1. PdGe in Pnma, slip by [010] on (001), between atomic planes 0.98 Å apart, axes b < a < c: RPBE on r2SCAN geometries (remark: not checked against measurements) unstable stacking fault energy γ$_{usf}$ with relaxation only normal to the slip plane 975 mJ/m²
2. subsurface interstitial B under the ferromagnetic Co(0001) surface, 2.1 B atoms/nm², most stable site 2.15 to 4.3 Å deep: BEEF-vdW on rescaled rev-vdW-DF2 geometries (remark: the same calculation in rev-vdW-DF2 missed its lab check on pure metals) absorption energy of B relative to BH$_3$(g) − 3/2 H$_2$(g) (negative = exothermic) -0.10 eV, relative energy vs. surface B -0.02 eV
3. Ca-substituted perovskite SrTiO$_3$ (2 Ca on Sr sites per 8 formula units), one quasi-random cell, stress-free, space group Pmm2, pseudocubic axes a ≤ b ≤ c, single domain at 0 K and fixed strain: DFT (PBEsol) (remark: the same calculation in r2SCAN+rVV10 missed its lab check; the perovskite cell's tilts and polarity may come from its cation order; a very soft mode makes the permittivity uncertain along one axis; the cell is polar, so this may be a frozen ferroelectric's response; omits the quantum motion that keeps real SrTiO3 non-polar) orientationally averaged static dielectric constant 426, static dielectric tensor component ε$_{aa}$ 660, static dielectric tensor component ε$_{bb}$ 540, ε$_c$(0) 81.3
4. gas-phase dissociative electron attachment e⁻ + BMe2(OSiH3) → BMe2⁻ + SiH3O: ωB97M-V//ωB97X-D3(BJ) (remark: not checked against measurements) E$_{th}$ (thermochemical, 0 K) 6.39 eV
5. amorphous multicomponent oxide with In, Ga and Zn cations in a mole ratio of 2:1:1, O atom (neighbours Ga at 1.90 Å (which has 5 O), In at 2.05 Å (4 O), In at 2.20 Å (5 O), In at 2.38 Å (7 O); 2.59 Å from the defect) at an O vacancy holding one H (charge +1; as H on metal; the missing O was bonded to 3 In and 1 Zn; nearest metals Zn at 1.9 Å, In at 2.2 Å, In at 2.4 Å, In at 2.6 Å and In at 3.5 Å): r2SCAN ΔSCF (remark: not checked against measurements; a learned potential made the glass; without the cell's charged background, about 0.2 eV higher per unit of positive charge) O 1s BE shift vs. mean O BE of the defect-free film 0.18 eV
6. amorphous multicomponent oxide with In, Ga and Zn cations in a mole ratio of 4:2:3, Ga atom (neighbours O at 1.82, 1.87 and 1.89 Å; H at 1.58 Å; nearest metal Zn at 3.20 Å; 1.58 Å from the defect) at an O vacancy holding one H (charge -1; as H on metal; the missing O was bonded to 1 In, 1 Ga and 2 Zn; nearest metals In at 1.4 Å, In at 2.1 Å, In at 2.1 Å, Zn at 3.0 Å and Ga at 3.4 Å): LAK ΔSCF on r2SCAN geometries (remark: not checked against measurements; a learned potential made the glass; metals trap two of the electrons, and in HSE06 such forms are almost never as stable as charge +1; without the cell's charged background, about 0.2 eV higher per unit of positive charge) Ga 2p BE shift vs. mean Ga BE of the defect-free film 0.22 eV
7. two-atom system of uncharged As and Rh in free space, lowest electronic state found, spin-unrestricted: scalar-relativistic Hartree-Fock (remark: unlike r2SCAN's) excess of α over β electrons at an interatomic distance of 2 Å 4
8. the aqueous cleavage of the Ge-O bond of Ge(OH)F2-OGe(OH)3 (a cluster model of GeO2) by F⁻, 3 further explicit waters, etchant at 1 mol/L, associative path: ωB97M-V/C-PCM//B3LYP-D4 (remark: this method missed its lab check) Gibbs free energy barrier at 25 °C (largest rise from the reactants or any preceding minimum) 30.9 kJ/mol, log10 of the per-bond transition state theory rate in s⁻¹ at 25 °C in 1 M etchant 7.4
9. 4 ML WS$_2$ film with layer sequence (AbA)(CaC)(BcB)(CbC), sites lettered from the bottom, anions in capitals: rev-vdW-DF2 (remark: not checked against measurements) lattice constant (fixed at the monolayer value) 3.170 Å, interlayer binding energy E$_b$ per interface 22.61 meV Å⁻², electrostatic potential step Δφ across the slab (vacuum above minus below) 122.2 mV, perpendicular 2D polarization P$_⊥$ (positive from bottom to top) 1.082 pC/m
10. CH$_2$CHCH$_2$* + O* -> CH$_2$CHCH* + OH* on Ni (111): r2SCAN+rVV10//rev-vdW-DF2 (remark: not checked against measurements) reaction energy for separately adsorbed reactants and products 0.05 eV
11. orthorhombic platinum monogermanide, r2SCAN structure, axes b < a < c: LAK + Boltzmann transport with a constant mean free path (remark: not checked against measurements) [ρ(B) − ρ(0)]/ρ(0) (orbital, B ⊥ J, mean of three axes, Bλ = 100 T nm) 1.2 %, [ρ(B) − ρ(0)]/ρ(0) (orbital, B ⊥ J, mean of three axes, Bλ = 1000 T nm) 36 %, orbital Δρ/ρ (B ∥ I, three-axis average, Bℓ = 100 T nm) 0.48 %, orbital Δρ/ρ (B ∥ I, three-axis average, Bℓ = 1000 T nm) 9.3 %
12. amorphous Si$_3$N$_4$ with 4.3×10¹⁴ cm⁻² NH$_2$ and 4.3×10¹⁴ cm⁻² NH, reaction phenol → OPh* + H* (by O-H scission, opening one of the surface's Si-N bonds), 1.16 nm² cell: rev-vdW-DF2//r2SCAN+rVV10 (remark: r2SCAN+rVV10 missed its lab check on barriers; its edge-sharing tetrahedra may be unusually reactive; one patch of a glass that a learned potential made; the slab has a lower form) ΔE‡ (from the adsorbed state) 1.13 eV, transition-state energy referenced to the reactants at infinite separation 0.12 eV
13. cubic boron arsenide in F$\bar{4}$3m, No. 216, vacancy–H defect pair (Vac$_\text{B}$–H$_\text{i}$), in its lowest form at each charge: HSE06 hybrid DFT (remark: not checked against measurements) ε(0/-) − E$_v$ 0.65 eV, pressure coefficient of ε(0/-1) − E$_V$ -11 meV/GPa, pressure coefficient of E$_C$ − ε(0/-1) 4 meV/GPa
14. interstitial O in amorphous InGaZnO4, at a site where it rests at charge 0 as a peroxide ion, with O bonded to Ga at 1.88 Å, Zn at 2.07 Å, and O bonded to Zn at 2.00 Å, Zn at 2.22 Å, Fermi level at the conduction band minimum, against ½O2: HSE06 hybrid DFT (remark: a learned potential made the glass; not checked against measurements, and a related check on crystals missed; one site in one model; includes a lasting rearrangement of the glass) formation energy of the defect in the -2 charge state -0.95 eV
15. titanium disilicide in Fddd, No. 70, antisite Ti on the Si sublattice (Ti$_\text{Si}$), with a the shortest axis and c the longest: r2SCAN + dilute-defect thermodynamics (remark: not checked against measurements) effective defect formation energy in the stoichiometric compound at low temperature 2.36 eV
16. Al(CH3)3 adsorbed on Al/Co-terminated CoAl(110) precovered with 14.3 Al per nm², 0.91 nm² cell: rev-vdW-DF2 (remark: an adsorbed state may be short-lived; it may split as it lands) shortest bond from adsorbate Al to surface Al 2.67 Å, shortest C–Al bond length between adsorbate and surface 2.13 Å, longest Al-C bond length in the adsorbate 2.25 Å
17. sinoite (disilicon dinitride oxide), substitutional vanadium impurity at the Si site: HSE06 hybrid DFT shortest V–O bond length, q = -2 1.91 Å, distance of the V atom from the lattice site, charge -2 0.29 Å
18. m-hafnia, Ti interstitial (Ti$_\text{i}$), net spin 1 μB at charge -1 and 0 μB at charge -2: HISS + one-dimensional multiphonon theory with HSE06 coupling (remark: such values missed their lab check badly, and real capture can be far faster) electron capture cross section by direct multiphonon emission at 300 K for the defect in charge state -1 4.6e-18 cm²
19. monoclinic gallium(III) oxide, substitutional C impurity at the O site (C$_\text{O}$), on the O site with 3 Ga neighbours at a mean 1.87 Å, net spin 0 μB at charge 0 and 1 μB at charge -1: HISS (remark: one vibration describes it poorly; such barriers missed their lab check, and real ones can be far lower) classical barrier for electron capture at charge state 0 (configuration-coordinate diagram) 0.48 eV
20. gaseous MoCl(OMe)⁻, sextet, anion of: chloro(methoxo)molybdenum: ωB97M-V//ωB97X-D3(BJ) change in electronic energy from sextet to quartet 0.25 eV
21. two-atom system of uncharged I and Tl in free space, lowest electronic state found, spin-unrestricted: scalar-relativistic r2SCAN excess of α over β electrons at an interatomic distance of 1.5 Å 0.00, excess of α over β electrons at an interatomic distance of 1.6 Å 0.00, excess of α over β electrons at an interatomic distance of 1.8 Å 0.00, excess of α over β electrons at an interatomic distance of 2 Å 0.00, excess of α over β electrons at an interatomic distance of 2.2 Å 0.00, excess of α over β electrons at an interatomic distance of 2.4 Å 0.00
22. non-crystalline In-Zn oxide of metal composition In:Zn = 2:1, O atom (bonded to 2 In and 1 Zn; 3.29 Å from the defect) at interstitial H (charge -1; as H on metal; nearest metals In at 1.9 Å, In at 2.1 Å, In at 3.6 Å, In at 3.7 Å and In at 3.8 Å): HSE06 on r2SCAN geometries (remark: such values missed their lab check; a learned potential made the glass; usually not the lowest form at this charge) ¹⁷O quadrupolar coupling constant C_Q 5.62 MHz
23. zinc-blende GaP in F-43m: HSE06 (partly with r2SCAN force constants) + Boltzmann transport (3- and 4-phonon and isotope scattering) (remark: only informally compared with measurements) lattice thermal conductivity κ$_L$ at 200 K 191 W/(m·K), lattice thermal conductivity κ$_L$ at 300 K 114 W/(m·K), lattice thermal conductivity κ$_L$ at 400 K 78.9 W/(m·K), lattice thermal conductivity κ$_L$ at 600 K 47.0 W/(m·K); vs experiment: thermal conductivity 110 W/(m K) (zincblende, 298 K)
24. aqueous-phase [WOF$_5$]−, octahedral, singlet: ωB97M-V/SMD//B3LYP-D4 with no outer waters ε$_{HOMO}$ -12.393 eV, energy of the lowest unoccupied molecular orbital (which may be diffuse) -0.762 eV, implicit solvation energy -200.2 kJ/mol, dipole moment μ about the centre of mass 1.68 D
25. In-doped, O-deficient tetragonal HfO$_2$ (P42/nmc) with In on 6.25% of cation sites and compensating vacancies on 1.56% of O sites, stress-free, one quasi-random Hf30In2O63 cell: DFT (PBEsol) (remark: not checked against measurements; the tetragonal cell is distorted, and is tetragonal only on average) ε$_∞$ (mean) 5.11
26. amorphous multicomponent oxide with In, Ga and Zn cations in a mole ratio of 3:1:2, Zn atom (bonded to 4 O; 2.92 Å from the defect) at interstitial H (charge -1; as a hydroxyl; nearest metals Zn at 2.5 Å, Ga at 2.6 Å, Zn at 2.6 Å, Zn at 2.6 Å and In at 2.7 Å): r2SCAN meta-GGA (remark: such values missed their lab check; a learned potential made the glass; it may ionize in a larger cell; metals trap two of the electrons, and in HSE06 such forms are almost never as stable as charge +1; includes a lasting rearrangement of the glass) C_Q (e²qQ/h) of ⁶⁷Zn 27.6 MHz, electric field gradient asymmetry parameter 0.24
27. the gas-phase reaction AlH2F → AlH + HF: transition-state theory on ωB97M(2)//PBE0-D3(BJ) with Lindemann falloff (remark: the same calculation in ωB97M-V missed its lab check on main-group rates) log10 of the rate constant in s⁻¹ at 300 °C in 100 Pa of N$_2$ -18.8
28. low-density non-crystalline SiO$_2$, one Xe atom, at one cell's lowest site, centred 3.7 Å from the nearest atom of the undisturbed glass, closest contact Xe to O 3.71 Å: PBE0-D3(BJ) on r2SCAN+rVV10 geometries (remark: not checked against measurements; the glass is a bond-switching model) solution energy E$_{sol}$ (gas-phase reference, negative = bound) -0.43 eV
29. the gas-phase reaction AuMe3(CO) → AuMe3 + CO: a collision-limit estimate on PBE0-D3(BJ) (remark: not checked against measurements) maximum possible log10 k∞ at 200 °C, k∞ in s⁻¹ 6.3, maximum possible log10 k∞ at 300 °C, k∞ in s⁻¹ 8.3, maximum possible log10 k∞ at 400 °C, k∞ in s⁻¹ 9.8
30. Cu in Fm-3m, Ni on Cu's site: optB86b-vdW on r2SCAN geometries (remark: not checked against measurements) E$_{sol}$(Ni) vs. bulk Ni -0.02 eV
31. MoOI$_4$(a) → MoOI$_3$(a) + I(a) on the Mo(321) facet: r2SCAN+rVV10//rev-vdW-DF2 (remark: the same calculation in rev-vdW-DF2 missed its lab check) E$_a$ from the adsorbed reactant 0.47 eV, E$_a$,app (from the gas-phase reactant) -8.84 eV
32. reactant complex (RC) for MoOCl$_4$ + C$_6$H$_5$OH → MoO(OC$_6$H$_5$)Cl$_3$ + HCl in the gas phase, singlet; second reactant: a molecular model of a phenolic hydroxyl; surface modeled: an oxidised carbon mask, or a resist: r2SCAN-D4//ωB97X-D3(BJ) (remark: not checked against measurements) enthalpy change from the free reactants at 298 K -46.3 kJ/mol